We ran HISS on bismuth at the silicon position in β-silicon nitride (space group P6_3/m) (net spin 0 μB at charge -1 and 1 μB at charge -2) (remark: it has rearranged away from the named sites) and found that its mass-weighted displacement ΔQ between the charge states (-1/-2) is 3.10 amu^½ Å and its largest displacement of an atom between the charge states (-1/-2) is 0.19 Å.
When selenium at the oxygen position in α-aluminum oxide (space group R-3c) (net spin 0 μB at charge +2 and 1 μB at charge +1) is calculated with HISS (remark: one charge is never the lowest (negative U)), the mass-weighted displacement ΔQ between the charge states (+2/+1) is 7.75 amu^½ Å and the largest displacement of an atom between the charge states (+2/+1) is 0.80 Å.
When a niobium interstitial in silicon (net spin 3 μB at charge +2 and 2 μB at charge +1) is calculated with DD-r2SCAN, the mass-weighted displacement ΔQ between the charge states (+2/+1) is 0.87 amu^½ Å and the largest displacement of an atom between the charge states (+2/+1) is 0.05 Å.
When scandium at the gallium position paired with a vacant nitrogen site in gallium nitride (net spin 1 μB at charge 0 and 2 μB at charge -1) is calculated with DD-r2SCAN (remark: the spin is unsure), the mass-weighted displacement ΔQ between the charge states (0/-1) is 2.20 amu^½ Å and the largest displacement of an atom between the charge states (0/-1) is 0.13 Å.
When a silicon divacancy in 4H-silicon carbide (space group P6_3mc) (on the hexagonal site of Si and the quasi-cubic site of Si, net spin 6 μB at charge -2 and 5 μB at charge -3, in a metastable form at charge -2 and -3) is calculated with HISS (remark: the same atoms are lower as another defect; the pair isn't bound at some charges), the mass-weighted displacement ΔQ between the charge states (-2/-3) is 0.80 amu^½ Å and the largest displacement of an atom between the charge states (-2/-3) is 0.06 Å.
When interstitial Mo in monoclinic HfO2 (space group P21/c) (net spin 2 μB at charge +2 and 1 μB at charge +1, in a metastable form at charge +1) is calculated with HSE, the mass-weighted displacement ΔQ between the charge states (+2/+1) is 2.27 amu^½ Å and the largest displacement of an atom between the charge states (+2/+1) is 0.10 Å.
When W on Ga's site in InGaZnO4 (space group P2/m) (with its cations ordered, net spin 0 μB at charge +3 and 1 μB at charge +2) is calculated with r²SCAN, the mass-weighted displacement ΔQ between the charge states (+3/+2) is 2.35 amu^½ Å and the largest displacement of an atom between the charge states (+3/+2) is 0.09 Å.
We ran HISS on carbon at the oxygen position in low quartz (silica) (net spin 0 μB at charge +2 and 1 μB at charge +1) (remark: one charge is never the lowest (negative U)) and found that its mass-weighted displacement ΔQ between the charge states (+2/+1) is 1.69 amu^½ Å and its largest displacement of an atom between the charge states (+2/+1) is 0.13 Å.
When a vacant oxygen site in zircon-type hafnium silicate (net spin 0 μB at charge +2 and 1 μB at charge +1) is calculated with HISS (remark: one charge is never the lowest (negative U)), the mass-weighted displacement ΔQ between the charge states (+2/+1) is 6.95 amu^½ Å and the largest displacement of an atom between the charge states (+2/+1) is 0.84 Å.
We ran DD-r2SCAN on zirconium at the aluminum position in aluminum nitride (net spin 0 μB at charge +1 and 1 μB at charge 0) and found that its mass-weighted displacement ΔQ between the charge states (+1/0) is 1.73 amu^½ Å and its largest displacement of an atom between the charge states (+1/0) is 0.15 Å.
When H_i near the a-HfO2/a-In2O3 interface (5.4 Å into the amorphous HfO2 from interface 2, bonded to 1 O at charge +1, bonded to 2 Hf at charge -1) is calculated with HSE (remark: one site in one model; a metastable level; this method missed its lab check; includes rebonding), the mass-weighted displacement ΔQ between the charge states (0/-1) is 18.3 amu^½ Å.